* rock-salt TaC (space group Fm3̄m): DFT-LDA mean density of states in a window of roughly ±0.2 eV centred on EF 0.310 states/eV per atom, ⟨vF⟩ 9.662 10⁵ m/s
* CoCu₂Al₂ (space group R3m), +1% biaxial strain in the (0001) plane: GGA-PBE lattice parameter along the a axis 2.741 Å, lattice parameter c 30.74 Å, density ρ 5.977 g/cm^3, average nearest-neighbour interatomic distance 2.509 Å, shortest center-to-vertex distance in the Co coordination polyhedron 2.437 Å, longest Co–X distance (X = first-shell neighbor) 2.741 Å
* Pd3As2Se2 (space group C2/m): GGA-PBEsol lattice parameter along the a axis 11.10 Å, unit-cell edge length b 7.993 Å, lattice parameter c 7.885 Å, density ρ 8.153 g/cm^3, average nearest-neighbour interatomic distance 2.488 Å, lattice parameter β (conventional cell) 133.1 degrees
* Ag₂GeTe₃ (space group Cc): MACE-MPA-0 (machine-learned potential) lowest zone-centre optic mode frequency (negative when imaginary) 23.49 1/cm
* InGaAlP₃ (space group P3m1), started as P3m1 (form 2): GFN1-xTB (tight binding) atomic volume 23 A^3/atom
* W₃GeSi₅ (space group Fmm2), at 16 GPa: GGA-PBE theoretical Eg 0.0 eV
* ordered GeS₀.₂₅Se₀.₅Te₀.₂₅ (space group Pm), +1% uniaxial strain along [010]: rev-vdW-DF2 mh* (harmonic average over directions) 0.652 m_e, strain energy Es 0.381 meV/atom, uniaxial stress (+ tensile, − compressive) 0.507 GPa
* InGaO₃ II, on the lattice of LuGaO3: RPBE mh* (harmonic average over directions) 1.485 m_e
* GeSb2Se2Te2 (space group I-4m2): GGA-PBEsol theoretical Eg 0.0 eV
* CaAl₂Si₂ (space group P3̄m1): GGA-PBE mean density of states in a window of roughly ±0.2 eV centred on EF 0.137 states/eV per atom
* ordered Ba₀.₅Ca₀.₅TiO₃ (space group P4/mmm), +2% uniaxial strain along [001]: GGA-PBEsol ⟨ε⊥⟩ -0.465 %
* TiSn₂S₆ (space group P3̄m1), -1.2% biaxial strain in the (0001) plane: PBE+D3(BJ) (remark: doubtful) CBM effective mass 0.86 m_e
* C16 Zr₂Ni (space group I4/mcm), +3% biaxial strain in the (001) plane, other dimensions held: GGA-PBEsol mean density of states in a window of roughly ±0.2 eV centred on EF 1.234 states/eV per atom
* PbAl₂ZrO₆ (space group R32): GGA-PBE ΔHf -2.5 eV/atom
* MgGe₂O₅ (space group P1̄): r2SCAN meta-GGA atomic volume 10 A^3/atom
* SbFeO₃ (space group R3m), -1.5% uniaxial strain along [0001]: SevenNet-l3i5 (machine-learned potential) atomic volume 13 A^3/atom